Computed values

r²SCAN+rVV10 predicts that La10Bi3Te3 in P-62m, no. 189 has a field gradient Vzz (Bi) of 11.3 ×10²¹ V/m², a field gradient's asymmetry (Bi) of 0.71, a quadrupole coupling size (Bi) of 115 MHz, a highest NQR line (Bi) of 18.3 MHz, a field gradient Vzz (Te) of 1.80 ×10²¹ V/m² and a field gradient's asymmetry (Te) of 0.86. DFT (r2SCAN) predicts that Na3Cr3TiSe8 in R-3m has a field gradient Vzz (Na) of -0.33 ×10²¹ V/m², a field gradient's asymmetry (Na) of 0.66, a quadrupole coupling size (Na) of 0.836 MHz, a highest NQR line (Na) of 0.447 MHz, a field gradient Vzz (Cr) of -0.83 ×10²¹ V/m² and a field gradient's asymmetry (Cr) of 0.26. DFT (r2SCAN) predicts that Ta2VAu2 in I4/mmm has a field gradient Vzz (Ta) of 6.59 ×10²¹ V/m², a field gradient's asymmetry (Ta) of 0.00, a quadrupole coupling size (Ta) of 505 MHz, a highest NQR line (Ta) of 108 MHz, a field gradient Vzz (V) of 3.03 ×10²¹ V/m² and a field gradient's asymmetry (V) of 0.00. r²SCAN+rVV10 gives BaSrPI in R3m, no. 160 a field gradient Vzz (Ba) of 2.43 ×10²¹ V/m², a field gradient's asymmetry (Ba) of 0.00, a quadrupole coupling size (Ba) of 13.9 MHz, a highest NQR line (Ba) of 6.94 MHz, a field gradient Vzz (Sr) of 3.54 ×10²¹ V/m² and a field gradient's asymmetry (Sr) of 0.00. DFT (r2SCAN) gives Ba2IrAgZn6 in Fm-3m, no. 225 a field gradient Vzz (Ba) of 0.00 ×10²¹ V/m², a field gradient Vzz (Ir) of 0.00 ×10²¹ V/m², a field gradient Vzz (Ag) of 0.00 ×10²¹ V/m², a field gradient Vzz (Zn) of -13.0 ×10²¹ V/m², a field gradient's asymmetry (Zn) of 0.00 and a quadrupole coupling size (Zn) of 38.4 MHz. DFT (r2SCAN) predicts that TiP4O12 in Pbcn, no. 60 has a field gradient Vzz (Ti) of -3.49 ×10²¹ V/m², a field gradient's asymmetry (Ti) of 0.39, a quadrupole coupling size (Ti) of 20.8 MHz and a highest NQR line (Ti) of 4.39 MHz. r²SCAN+rVV10 predicts that La3AuO in Pnma, no. 62 has a field gradient Vzz (O) of 0.74 ×10²¹ V/m², a field gradient's asymmetry (O) of 0.66, a quadrupole coupling size (O) of 0.460 MHz and a highest NQR line (O) of 0.129 MHz. DFT (r2SCAN) predicts that SmPdZn in P-62m, no. 189 has a field gradient Vzz (Zn) of 1.38 ×10²¹ V/m², a field gradient's asymmetry (Zn) of 0.75, a quadrupole coupling size (Zn) of 4.08 MHz and a highest NQR line (Zn) of 1.12 MHz. DFT (r2SCAN) gives YNi2 in P6/mmm, no. 191 a field gradient Vzz (Y) of -4.82 ×10²¹ V/m², a field gradient's asymmetry (Y) of 0.00, a field gradient Vzz (Ni) of -2.62 ×10²¹ V/m², a field gradient's asymmetry (Ni) of 0.00, a quadrupole coupling size (Ni) of 10.3 MHz and a highest NQR line (Ni) of 5.14 MHz. DFT (r2SCAN) predicts that YCoB2 in Pnma, no. 62 has a field gradient Vzz (B) of -0.77 ×10²¹ V/m², a field gradient's asymmetry (B) of 0.33, a quadrupole coupling size (B) of 0.758 MHz and a highest NQR line (B) of 0.386 MHz. DFT (r2SCAN) gives TlGdW2O8 in C2/c, no. 15 a field gradient Vzz (W) of 29.7 ×10²¹ V/m² and a field gradient's asymmetry (W) of 0.84. DFT (r2SCAN) predicts that CaAgZnF6 in P4_2nm, no. 102 has a field gradient Vzz (Ag) of 25.3 ×10²¹ V/m², a field gradient's asymmetry (Ag) of 0.21, a field gradient Vzz (Ca) of 2.91 ×10²¹ V/m², a field gradient's asymmetry (Ca) of 0.99, a quadrupole coupling size (Ca) of 2.87 MHz and a highest NQR line (Ca) of 0.550 MHz.